[WC] ordered Na0.5Li0.5AuF4 (C2/m, no. 12): cell volume per atom = 14 Å3/atom
[r²SCAN] ordered ZrSiTe0.5Se0.5 (P4mm, no. 99), -2% (110) biaxial strain: cell volume per atom = 20 Å3/atom
[TASK] PtVO4 (I4_1md, no. 109) (remark: not the ground state): magnetic moment = 0.0 μ_B/atom
[LDA] ordered Ti0.25Zr0.75S0.25Se1.75 (P3m1, no. 156), -0.5% (0001) biaxial strain: calculated band gap Eg = 0.0 eV
[PBEsol] Pd3W (I4/mmm, no. 139), [110] axis strained uniaxially by +1%: mean density of states in a window of roughly ±0.2 eV centred on EF = 0.667 states/eV per atom, mean Fermi velocity ⟨vF⟩ = 3.849 10⁵ m/s, strain energy per atom = 1.367 meV per atom, uniaxial tensile stress (negative in compression) = 2.897 GPa
[HSE06] CoAlLi2O4 (P2/m, no. 10): average of the 6 shortest interatomic distances from the Co site = 1.913 Å
[rVV10] WCu2Br6 (R-3, no. 148) (remark: doubtful): cell volume per atom = 26 Å3/atom
[PBEsol] CuNa2AsS4 (I-42m, no. 121): minimum optical phonon frequency ω_min at the Γ point (imaginary modes negative) = 72.81 cm^-1